{"formula": "CaPd5", "sg": "P4/mmm, No. 123", "xc": "r²SCAN", "remark": "the magnetic order is undecided", "net magnetic moment μ [μB/atom]": 0.10}
{"formula": "RbBeAs", "sg": "P63/mmc, No. 194", "xc": "r²SCAN+rVV10", "net magnetic moment μ [μB/atom]": 0.00}
{"formula": "Mg2SiO4", "sg": "Fddd, No. 70", "xc": "r²SCAN", "net magnetic moment μ [μB/atom]": 0.00}
{"formula": "ZrSnS3", "sg": "Pnma, No. 62", "xc": "r²SCAN+rVV10", "net magnetic moment μ [μB/atom]": 0.00}
{"formula": "CaHgO2", "sg": "R-3m, No. 166", "xc": "r²SCAN", "net magnetic moment μ [μB/atom]": 0.00}
{"formula": "LuAgGe", "sg": "P-62m, No. 189", "xc": "r²SCAN", "net magnetic moment μ [μB/atom]": 0.00}
{"formula": "K3OBr", "sg": "Pm-3m, No. 221", "xc": "r²SCAN", "net magnetic moment μ [μB/atom]": 0.00}
{"formula": "ThAu2Sn", "sg": "Fm-3m, No. 225", "xc": "GGA-PBE", "net magnetic moment μ [μB/atom]": 0.00}